{"compound": "Pd7Mg4Si6", "space_group": "Im-3m", "method": "r2SCAN", "lightness (L*)": 85, "CIE 1976 a* coordinate": 0.00, "CIE b*": 7, "chroma (C*_ab)": 7}
{"compound": "Cs3Hg2Br5Cl2", "space_group": "I4/mmm", "method": "r2SCAN+rVV10", "average electron effective mass [m_e]": 0.37}